DFT results

We ran transition-state theory on ωB97M-V//r2SCAN+rVV10 on the reaction O-H* + Ru(tmm)(CO)3 → O-Ru(CO)3(tmm·H)* (Ru(tmm)(CO)3 = tricarbonyl(trimethylenemethane)ruthenium) at a full inhibitor layer of 2,2,6,6-tetramethyl-3,5-heptanedione (enol) (bound by Hthd + OH* → C11H19O2* + H2O; 1.4 per nm²) on non-crystalline SiO2 with 4.1 surface OH groups per square nanometer (surface cell area 1.45 nm², p = 10 Pa) (remark: not checked against measurements; an unconfirmed saddle; one patch of a glass that a learned potential made; the reference layer relaxed to a lower form; the slab has a lower form; with estimated vibrations) and found that its activation energy of the reaction from the adsorbed state, from the local Arrhenius slope at 250 °C is 1.84 eV, its log10 of the first-order rate constant for reaction of the adsorbed species, in s⁻¹, at 250 °C is -5.8, its log10(k_rev/s⁻¹) at 250 °C is 4.1 and its log10 of the forward turnover frequency in s⁻¹ at 250 °C, neglecting the reverse reaction is -14.6. We ran r2SCAN meta-GGA on the (B_Si + Sn_Si) complex in elemental silicon-I (charge -1, C3v symmetry, atom: the defect's B, with 3 Si and 1 Sn as neighbours) and found that its largest principal self-force constant with all other atoms frozen is 14.3 eV/Å², its intermediate principal value of the onsite force-constant tensor Φii (all other atoms clamped) is 14.3 eV/Å² and its on-site IFC (softest axis, other atoms fixed) is 11.6 eV/Å². We ran HSE06 (partly with r2SCAN force constants) + T-matrix and Boltzmann transport on the Sb_Zn defect in wurtzite zinc(II) oxide (q = +1, defect density 1×10²⁰ cm⁻³, without phonon-carrier scattering) (remark: the same calculation in r2SCAN missed its lab check on dopants that give free carriers; the longest shear waves are probably too slow) and found that its average phonon-defect relaxation rate 1/τ at 0.5 THz, mass mismatch only is 0.0083 ns⁻¹ and its average phonon-defect relaxation rate 1/τ at 1 THz, mass mismatch only is 0.14 ns⁻¹. When the reaction CO2* → CO* + O* on Si-terminated IrSi(011) (axes b < a < c) is calculated with harmonic transition-state theory on rev-vdW-DF2 (remark: this method missed its lab check on barriers), the log10(kf/s⁻¹) at 200 °C is 6.9, the log10(kf/s⁻¹) at 300 °C is 8.1, the log10(kf/s⁻¹) at 400 °C is 8.9, the log10 of the backward rate constant in site⁻¹ s⁻¹ at 300 °C and unit coverages is 10.9 and the log10 γ at 300 °C, γ = reaction probability per gas-surface collision is -0.3. When an O atom (neighbours Ga at 1.82 Å (which has 4 O), Ga at 1.86 Å (4 O), Zn at 2.02 Å (4 O); 2.41 Å from the defect) at an O vacancy (charge +2; the missing O was bonded to 3 Ga and 1 Zn; nearest metals Ga at 2.1 Å, Zn at 2.3 Å, Ga at 2.4 Å, Ga at 2.4 Å and Ga at 3.1 Å) in amorphous InGaZnO4 with a low mass density of 5.53 g cm⁻³ is calculated with HSE06 ΔSCF on r2SCAN geometries (remark: not checked against measurements; a learned potential made the glass; without the cell's charged background, about 0.2 eV higher per unit of positive charge), the O 1s core-level binding energy shift relative to the O average in the defect-free film is 0.94 eV. We ran ωB97X-D3(BJ) on gaseous InCl2(OtBu) (name: (tert-butoxo)dichloroindium) and found that its zero-point energy correction is 3.495 eV. When a Cl atom (in Cl3Ti; bonded to Ti; accepting an H bond from O; Cl-Ti 2.34 Å) of the adsorbed product of the step O-H* + TiCl4 → O-TiCl3* + HCl on (0001)-oriented α-Al2O3 with its surface hydroxylated to 15.3 bridging OH per nm² (adsorption density 0.73 nm⁻²) is calculated with r2SCAN on r2SCAN+rVV10 geometries (remark: the product may have lower forms), the net Bader charge of the chlorine atom in the ground state is -0.64 e, the final-state partial charge on Cl from Bader analysis, including the charge of the core hole is 0.05 e and the adsorbate Bader electron gain in the core-hole state (overstates charge transfer) is 0.23. When the gas-phase reaction CoCl2 → CoCl + Cl is calculated with r2SCAN+rVV10//PBE0-D3(BJ), the ΔH_rxn at 298 K is 426.4 kJ/mol.